First-principles data

compound, space group, case, functional, remark, surface energy σ [J/m²]
LaScCu4 (10-10), P6/mmm, 7.3 Å thick, r2SCAN+rVV10, -, 1.57
MgTi2Mo, P4/mmm, "(110) surface, 4.5 Å film", r²SCAN, -, 1.79
CoPt2 (1 0 0), I4/mmm, 5.4 Å thick, HISS, doubtful: it includes the strain energy of another functional's geometry, 2.12
Pb2CdSe2Te (10-10), P-3m1, 11.1 Å thick, WC, doubtful: it includes the strain energy of another functional's geometry, 0.42
Pt7Ag4 (0 0 1), C2/m, 13.4 Å thick, PET-OMAD-S (machine-learned potential), -, 1.67
InGa2AlP4, P3m1, "(11-20) surface, 3.9 Å film", BLYP+D3(BJ), doubtful: it includes the strain energy of another functional's geometry, 0.92
Ti2FeIn (1 1 0), P4/mmm, 8.2 Å thick, MS-B86bl, doubtful: it includes the strain energy of another functional's geometry, 1.61
Zr3TiO8, Cmmm, "(010) surface, 10.2 Å film", MACE-MPA-0 (machine-learned potential), -, 0.78